First-principles data

At the DFT-r2SCAN level, Ga1 Gd1 Ni2 (Pmma) shows a crystallographic density D_x of 8.79 g cm⁻³, an energy relative to competing phases of -1 meV/atom, an atomization energy per atom of 4.57 eV/atom and a DOS(E_F) of 0.45 per eV per atom.

At the DFT-r2SCAN level, Sc2Ni3P4 (Cmce) shows a crystallographic density D_x of 5.35 g cm⁻³, an energy relative to competing phases of 168 meV/atom, an atomization energy per atom of 4.84 eV/atom and a DOS(E_F) of 0.50 per eV per atom.

According to DFT-r2SCAN, Ga1 H5 Sr1 (Pnma) has a crystallographic density D_x of 3.06 g cm⁻³, an energy relative to competing phases of 25 meV/atom and an atomization energy per atom of 2.63 eV/atom.

According to r²SCAN+U, Ge1 Hf2 O6 (C2/m) has a crystallographic density D_x of 9.14 g cm⁻³ and an energy relative to competing phases of 151 meV/atom.